aqueous [Ru(NH3)3(H2O)3]²⁺, octahedral, singlet
functional: ωB97M-V/SMD//B3LYP-D4 with 12 explicit outer waters
total intrinsic atomic orbital charge on the outer waters: 0.33 e

Ca-Si co-doped wurtzite AlN with 8.33% Ca and 8.33% Si on the cation sites, (0001) film, equibiaxial strain -2%, one SQS realization, cell contents Al$_{40}$Ca$_{4}$Si$_{4}$N$_{48}$
functional: r2SCAN+rVV10
effective coordination number of N: 3.7
mean bond length of N: 1.866 Å